{"compound": "V_O with added F near the a-ZrO2/a-Al2O3 interface", "system": "at a depth of 0.1 Å in amorphous Al2O3 from interface 1", "method": "TASK", "remark": "one site in one model; one charge is only metastable; the glass itself may hold the carrier; the same calculation in HSE06 missed its lab check", "thermodynamic transition level ε(+2/+1) relative to the valence band maximum of amorphous ZrO2 [eV]": -0.25}